Calculated properties

crystal	system	theory	remark	zinc-67 quadrupolar coupling C_Q [MHz]
non-crystalline In-Zn oxide of metal composition In:Zn = 1:2	Zn atom (bonded to 4 O; to 5 O without the defect; 3.80 Å from the defect) at interstitial H (charge -1; as a hydroxyl; nearest metals Zn at 2.4 Å, Zn at 2.4 Å, Zn at 2.4 Å, Zn at 2.4 Å and In at 2.5 Å)	HSE06 on r2SCAN geometries	such values missed their lab check; a learned potential made the glass; it may ionize in a larger cell; metals trap two of the electrons, and in HSE06 such forms are almost never as stable as charge +1	-37.9